At the MS0 level, rhombohedral TiCo₂Al₂ in R3m, rhombohedral (-1% uniaxial strain along [0001]) shows an electronic density of states near the Fermi level (within about 0.2 eV) of 0.697 states/eV per atom, a spin polarisation in the vicinity of the Fermi level of -8.21 % and a highest spin moment of any atom of 1.454 Bohr magnetons. According to v2-sregTM, trigonal ZrSnSe₂Te₂ in P3̄m1, trigonal (+3% biaxial strain in the (0001) plane) has an electronic density of states near the Fermi level (within about 0.2 eV) of 0.210 states/eV per atom. At the r2SCAN+rVV10 level, Ti3Co2Al3 in P-62m shows an electronic density of states near the Fermi level (within about 0.2 eV) of 0.418 states/eV per atom. According to r2SCAN-L, tetragonal CeCoGeH in P4/nmm, tetragonal (-0.8% biaxial strain in the (110) plane) (remark: doubtful: the average over energy may be far from the value at the Fermi level itself, and can even change the other way) has an electronic density of states near the Fermi level (within about 0.2 eV) of 1.112 states/eV per atom. At the vdW-DF3-opt1 level, trigonal Hf₃Se₂Te₄ in P3̄m1, trigonal shows an electronic density of states near the Fermi level (within about 0.2 eV) of 0.275 states/eV per atom. According to PBEsol+SOC, tetragonal U₂Pt₂Sn in P4/mbm, tetragonal has an electronic density of states near the Fermi level (within about 0.2 eV) of 2.203 states/eV per atom, a highest spin moment of any atom of 1.341 Bohr magnetons and a magnitude of the largest atomic orbital magnetic moment of 1.900 Bohr magnetons. According to TM, TaNiGa in P-62m (-1% biaxial strain in the (0001) plane) has an electronic density of states near the Fermi level (within about 0.2 eV) of 0.432 states/eV per atom. According to DFT-PBEsol, tetragonal LaMnAl₆ in P4/mmm, tetragonal (on the lattice of SrMnAl6) has an electronic density of states near the Fermi level (within about 0.2 eV) of 0.489 states/eV per atom, a spin polarisation in the vicinity of the Fermi level of -28.52 %, a highest spin moment of any atom of 2.349 Bohr magnetons, a magnetocrystalline anisotropy energy E_MCA (positive favors an easy axis) of -0.037 meV/atom, a uniaxial magnetocrystalline anisotropy constant Ku (positive for easy axis) of -0.308 MJ/m³ and an orbital magnetic moment μL of the most magnetic species of 0.027 Bohr magnetons. At the DFT-PBEsol level, tetragonal Ti₄TaGe₅ in P4/mmm, tetragonal shows an electronic density of states near the Fermi level (within about 0.2 eV) of 0.661 states/eV per atom. At the DFT-PBEsol level, hexagonal TiCo₇ in P6̄m2, hexagonal (remark: doubtful) shows an electronic density of states near the Fermi level (within about 0.2 eV) of 1.095 states/eV per atom, a spin polarisation in the vicinity of the Fermi level of -53.59 %, an isotropic shear modulus μ (Hill approximation) of 95.70 GPa, an isotropic Young's modulus in the Voigt–Reuss–Hill (VRH) scheme of 252.0 GPa, an elastic stiffness coefficient c11 of 357.1 GPa and an elastic stiffness coefficient c12 of 196.2 GPa. At the DFT (LDA) level, hexagonal ScPd₆Sn₂ in P6̄2m, hexagonal shows an electronic density of states near the Fermi level (within about 0.2 eV) of 0.309 states/eV per atom. At the r2SCAN+SOC level, trigonal Co₃In₂ in P3̄m1, trigonal shows an electronic density of states near the Fermi level (within about 0.2 eV) of 0.739 states/eV per atom, a highest spin moment of any atom of 2.113 Bohr magnetons and a magnitude of the largest atomic orbital magnetic moment of 0.075 Bohr magnetons. At the optB86b-vdW level, cubic Sc₂IrCu in Fm3̄m, cubic shows an electronic density of states near the Fermi level (within about 0.2 eV) of 0.600 states/eV per atom, an average Fermi velocity of 4.780 10⁵ m/s, an isotropic shear modulus μ (Hill approximation) of 48.56 GPa, an isotropic Young's modulus in the Voigt–Reuss–Hill (VRH) scheme of 130.0 GPa, an elastic stiffness coefficient c11 of 176.8 GPa and an elastic stiffness coefficient c12 of 112.4 GPa. According to DFT-r2SCAN, hexagonal TiC in P6̄m2, hexagonal has an electronic density of states near the Fermi level (within about 0.2 eV) of 0.167 states/eV per atom. At the BLYP level, tetragonal Mo₂RhCo in P4/mmm, tetragonal shows an electronic density of states near the Fermi level (within about 0.2 eV) of 0.586 states/eV per atom and an average Fermi velocity of 5.833 10⁵ m/s. At the DFT-PBEsol level, MoPd8 in I4/mmm (-0.75% biaxial strain in the (001) plane) (remark: doubtful: the average over energy may be far from the value at the Fermi level itself, and can even change the other way) shows an electronic density of states near the Fermi level (within about 0.2 eV) of 0.881 states/eV per atom. According to HISS, tetragonal Ti₂Nb₂MoNi in P4mm, tetragonal (-1.5% biaxial strain in the (110) plane) has an electronic density of states near the Fermi level (within about 0.2 eV) of 0.716 states/eV per atom. At the LDA (VWN) level, orthorhombic La₂AlSi₂ in Immm, orthorhombic (on the lattice of Sc2AlSi2) shows an electronic density of states near the Fermi level (within about 0.2 eV) of 0.531 states/eV per atom. According to DFT-r2SCAN, RuZrNbN2 in R3m has an electronic density of states near the Fermi level (within about 0.2 eV) of 0.544 states/eV per atom. According to r2SCAN-L, hexagonal V₅Ta in P6̄2m, hexagonal has an electronic density of states near the Fermi level (within about 0.2 eV) of 1.678 states/eV per atom. According to DFT-r2SCAN, CoNi2Pd2 in I4/mmm has an electronic density of states near the Fermi level (within about 0.2 eV) of 1.090 states/eV per atom, a spin polarisation in the vicinity of the Fermi level of -68.71 % and a highest spin moment of any atom of 2.028 Bohr magnetons. At the WC level, IrPd3 in Pm-3m shows an electronic density of states near the Fermi level (within about 0.2 eV) of 1.426 states/eV per atom. According to DFT-r2SCAN, trigonal Ir₃AgCu₂ in P3m1, trigonal (+1% biaxial strain in the (10-10) plane) has an electronic density of states near the Fermi level (within about 0.2 eV) of 0.798 states/eV per atom, an E(ε) − E(0) of 3.234 meV/atom and a direction-averaged in-plane stress σip (positive for tension) of 4.153 GPa. At the r2SCAN+SOC level, hexagonal HfO in P6̄2m, hexagonal shows an electronic density of states near the Fermi level (within about 0.2 eV) of 0.022 states/eV per atom.